Crystal; Symmetry; System; Method; Remark; Result; experimental value
rutile TiO2 with 1 Al for Ti and 1 P for Ti in 16 formula units; -; lowest arrangement found, stress-free, space group P1, the ideal rutile cell's axes a ≤ b, single domain at 0 K and fixed strain; DFT-PBEsol; "the same calculation in r2SCAN+rVV10 missed its lab check; the rutile cell can't hold a distortion that may lower it; the cell is polar, so this may be a frozen ferroelectric's response; undoped rutile TiO2 comes out much too soft"; "lowest principal static permittivity 112; middle principal static permittivity 133; highest principal static permittivity 222"; -
TaSi2; P6422; (10-10) surface, outer planes as cut: Si/Ta2/Si/Si2 at depths of 0.0/0.8/1.5/2.2 Å; rev-vdW-DF2; not checked against measurements; work function 4.62 eV; TaSi2 (P6222): work function = 4.71 eV (298 K)
otherwise bare Si(001)-2×1; -; "band of the bend of SiH bonded to Ge and two Si (the lower in wavenumber of 2 such; one mode per cell) at the reacting site before the step H* + Cl* → HCl(g) (at the two atoms of one dimer (Si-H and Ge-Cl)), 2.4 nm² cell"; rev-vdW-DF2; not checked against measurements; infrared intensity (per cell, field normal to the surface) 0.2 km/mol; -
cleavage of the Ga–P bond by HF in water for the Ga(OH)₂(H₂O)-PH₂ cluster model of GaP; -; 3 further explicit waters, etchant at 1 mol/L, a path on which the metal first binds the new group; ωB97M-V/SMD//B3LYP-D4; "this method missed its lab check; includes the metal's uptake of water; the metal may hold too few waters"; electronic energy of the product complex relative to the separated reactants -74.6 kJ/mol; -